Computed values

PBEsol+DMFT gives AlRh2Li (Fm-3m) a calculated bandgap of 0.00 eV.
PBEsol gives Sc2In3AlN6 (C2/m) a me* of 0.22 m₀.